Simulation summary

r²SCAN run on Ga-Zn-O in the amorphous phase (Ga:Zn at. ratio 2:1), O atom (bonded to 2 Ga and 1 Zn; 3.82 Å from the defect) at an O vacancy with two H 3.4 and 5.8 Å away (charge +2; as one H on metal and a hydroxyl; the missing O was bonded to 2 Ga and 1 Zn; the metals nearest to the vacant site are Ga at 1.7 Å, Ga at 2.0 Å, Zn at 2.2 Å, Ga at 3.3 Å and Zn at 3.4 Å) (remark: such values missed their lab check; a learned potential made the glass; includes a lasting rearrangement of the glass) finished: ¹⁷O NMR quadrupolar coupling parameter C_Q = 5.37 MHz, asymmetry parameter η of the electric field gradient tensor = 0.34
r²SCAN+rVV10 run on EtSH adsorbed on α-cristobalite SiO2(101) with 4.9 OCH3 per nm², not dissociated, surface concentration 0.61E14 cm-2 (remark: distant slab atoms move, so it may depend on the cell's size; at best metastable, as a reacted form is lower in r2SCAN+rVV10) finished: net charge of the adsorbed species by Bader partitioning = 0.01 e, vacuum energy level shift on adsorption = 0.14 eV
r²SCAN+rVV10//rev-vdW-DF2 run on atomic boron adsorbed on iridium (100) (remark: the same calculation in rev-vdW-DF2 missed its lab check) finished: formation energy (reference species: BH3(g), H2(g)) = -2.67 eV
r²SCAN+rVV10 run on Mo(110), with half a layer of O in threefold hollows (2×1), C atom (bonded to 2 H, N and C; one of 4 alike) of intact adsorbed Hf(NEtMe)4, coverage 0.55 per nm² (remark: at best metastable, as a reacted form is lower) finished: carbon–hydrogen bond length = 1.09 angstrom, carbon–nitrogen bond length = 1.49 angstrom, bond length d(C-C) = 1.53 angstrom, perpendicular height above the outermost heavy atom of the adsorbate-free substrate = 2.0 angstrom
rev-vdW-DF2 run on step in which adsorbed RhCl(PF3)2 and adsorbed Si react to give adsorbed Rh(PF3)2 and adsorbed SiCl on Rh(211) (remark: a lower path, on which other bonds change too, may exist; the barrier may be far too high, as the path may not begin at the reactant's lowest pose) finished: length of the breaking Rh-Cl bond in the transition state = 2.96 angstrom, Cl-Si separation at the saddle point for the nascent bond = 2.50 angstrom, abs(ν_imag) at the TS, rigid slab = 99 cm⁻¹, Bader charge on the adsorbate in the transition state (net) = 0.23 e, ZPE(TS) − ZPE(reactant state) = -0.02 eV
r²SCAN run on hcp Ti (31-44) twin boundary finished: minimum Ti-Ti distance = 2.51 angstrom
r²SCAN on r²SCAN+rVV10 geometries run on pristine (-111) facet of m-ZrO2, C atom (bonded to 3 H and Al) of intact adsorbed AlMe2Cl, surface coverage 0.75 nm⁻² finished: Q_Bader of C (ground state) = -0.75 e, q_Bader(C) with the core hole (hole charge included) = -1.36 e, core-hole-induced increase in the adsorbate's Bader electron count (overestimates CT) = 0.11
r²SCAN+rVV10 run on amorphous Si4O5N2, reaction Si-O + HCl → Si-Cl + H-O of one molecule with one Si-O bond, at one 1.61 Å bond picked as typical, with the attacked Si bonded to 2 O and 2 N, and the leaving O to 2 Si at an angle of 167° to the bond (remark: a learned potential made the glass) finished: zero-point correction ΔE_ZPE for the intact molecule adjacent to the bond before reaction (vs. isolated molecule and pristine glass) = 0.07 eV, reaction-energy zero-point correction ΔZPE (free gas and pristine glass as reference) = 0.15 eV
HSE06-D3//r²SCAN+rVV10 run on Si2Cl6 adsorbed on GaN(0001), with NH2 on three in four of the top Ga atoms and NH3 on the rest, coverage 0.95 per nm², reacted: split into Si2NH2Cl5 (with NH2 from the surface, unbound) and Cl (on Ga), 1 Si-Cl bond opened (remark: not checked against measurements; the slab has an unscreened polarization field; other products may be lower) finished: adsorption energy of the reacted state relative to the gas-phase molecule (negative if exothermic) = -1.74 eV
r²SCAN on HSE06 geometries run on zircon (ZrSiO4), point defect P_Si, charge 0, spin 1/2, about Cs symmetry, nucleus: Zr with 8 O at 2.19 to 2.33 Å, with the most spin (remark: hardly checked against measurements for such a metal; this charge is never the stable one; much of the isotropic part may be the PAW potential's error; the isotropic part is numerically unsure by about 3 MHz; the orbital term is left out, and may be large; the isotropic part lacks core polarization; in a test radical the isotropic part was over 25% off the all-electron value) finished: isotropic hyperfine parameter a for zirconium-91 = 157 MHz
HSE run on bixbyite diindium trioxide (space group Ia-3, No. 206), V_In-Hf_In associate, charge -1, spin 1/2, on the In site with 6 O at a mean 2.18 Å and the In site with 6 O at a mean 2.19 Å, about C1 symmetry, nucleus: In with 6 O at 2.12 to 2.22 Å, 2.16 Å from the atom with the most spin (remark: this charge is never the stable one) finished: quadrupolar coupling constant CQ of ¹¹⁵In = -104 MHz, ηQ = 0.65, net unpaired spin inside the atomic Voronoi polyhedron = -0.006 electrons, Ns↑ − Ns↓ in the atom's PAW sphere = -0.005 electrons, p contribution to the site's PAW-sphere spin magnetisation = -0.007 electrons, d-orbital spin population in the atom's PAW sphere = 0.001 electrons
r²SCAN run on Al1 Mo3 (space group Pm-3n, No. 223), Cr3Si-type crystal, [110] tensile test, cell otherwise free to relax finished: energy relative to the unstrained structure at 1% tensile strain = 1.4 meV/atom, energy relative to the unstrained structure at 2.5% tensile strain = 8.6 meV/atom, energy relative to the unstrained structure at 5% tensile strain = 32.7 meV/atom, energy relative to the unstrained structure at 7.5% tensile strain = 69.7 meV/atom, energy relative to the unstrained structure at 10% tensile strain = 117.0 meV/atom, energy relative to the unstrained structure at 12.5% tensile strain = 172.2 meV/atom